| Formula | System | Functional | Result |
|---|---|---|---|
| [Au(C3H3O4)(OH)]⁻ anion in water | linear, singlet, ligand bound by 1 carboxyl O, protonated at carboxyl O; ligand, in any protonation state: malonate | B3LYP-D4/C-PCM with no outer waters | length of the O–H bond to the most positive H atom 1.018 angstrom; zero-point vibrational energy (ZPVE) 204.2 kJ mol⁻¹; CN(Au) 2 |
| [SiF4(OH)]⁻ anion in water | triangular bipyramid, multiplicity 1 | B3LYP-D4/C-PCM with no outer waters | length of the O–H bond to the most positive H atom 0.968 angstrom; zero-point vibrational energy (ZPVE) 66.9 kJ mol⁻¹; CN(Si) 5 |
| C6H8O7 in aqueous solution | singlet, protonated at alcohol O and carboxyl O ×3; ligand, in any protonation state: citrate | B3LYP-D4/C-PCM with no outer waters | length of the O–H bond to the most positive H atom 0.977 angstrom; zero-point vibrational energy (ZPVE) 398.0 kJ mol⁻¹ |
| [TaCl(OH)4(H2O)] in aqueous solution | octahedrally coordinated, singlet spin state | B3LYP-D4/C-PCM with no outer waters | length of the O–H bond to the most positive H atom 0.972 angstrom; zero-point vibrational energy (ZPVE) 200.3 kJ mol⁻¹; CN(Ta) 6 |
| aqueous [Ce(C2H5NO2)(OH)(H2O)5]³⁺ ion | distorted dodecahedral, singlet, ligand bound by 2 carboxyl O, protonated at amine N; ligand, in any protonation state: glycinate | B3LYP-D4/C-PCM with no outer waters | length of the O–H bond to the most positive H atom 0.971 angstrom; zero-point vibrational energy (ZPVE) 560.4 kJ mol⁻¹; CN(Ce) 8 |
| aqueous-phase [Bi(NH3)2(OH)(H2O)3]2+ | roughly octahedral, singlet | B3LYP-D4/C-PCM with no outer waters | length of the O–H bond to the most positive H atom 0.971 angstrom; zero-point vibrational energy (ZPVE) 417.6 kJ mol⁻¹; CN(Bi) 6 |
| aqueous-phase [MoCl(H2O)5]2+ | octahedral coordination, spin quartet | B3LYP-D4/C-PCM with no outer waters | length of the O–H bond to the most positive H atom 0.974 angstrom; zero-point vibrational energy (ZPVE) 331.3 kJ mol⁻¹; CN(Mo) 6 |
| [MoO2(H3SiO4)(OH)(H2O)2] in aqueous solution | distorted octahedral, singlet, ligand bound by 1 O, protonated at O ×3; ligand, in any protonation state: silicate | B3LYP-D4/C-PCM with no outer waters | length of the O–H bond to the most positive H atom 0.969 angstrom; zero-point vibrational energy (ZPVE) 307.2 kJ mol⁻¹; CN(Mo) 6 |
| aqueous-phase [RhCl(H2O)5]2+ | octahedrally coordinated, singlet spin state | B3LYP-D4/C-PCM with no outer waters | length of the O–H bond to the most positive H atom 0.976 angstrom; zero-point vibrational energy (ZPVE) 343.6 kJ mol⁻¹; CN(Rh) 6 |
| Co(NH2OH)(OH)(H2O)4⁺ (aq) | octahedral, quartet, ligand bound by 1 amine N, protonated at O on N; ligand, in any protonation state: hydroxylamine | B3LYP-D4/C-PCM with no outer waters | length of the O–H bond to the most positive H atom 0.971 angstrom; zero-point vibrational energy (ZPVE) 400.4 kJ mol⁻¹; CN(Co) 6 |
| aqueous [Au(C2H8N2)(H2O)2]³⁺ | square planar, singlet, ligand bound by 2 amine N; ligand, in any protonation state: ethylenediamine | B3LYP-D4/C-PCM with no outer waters | length of the O–H bond to the most positive H atom 0.979 angstrom; zero-point vibrational energy (ZPVE) 444.9 kJ mol⁻¹; CN(Au) 4 |
| aqueous-phase [Cd(C2H8N2)(H2O)4]2+ | octahedral, singlet, ligand bound by 2 amine N; ligand, in any protonation state: ethylenediamine | B3LYP-D4/C-PCM with no outer waters | length of the O–H bond to the most positive H atom 0.971 angstrom; zero-point vibrational energy (ZPVE) 549.3 kJ mol⁻¹; CN(Cd) 6 |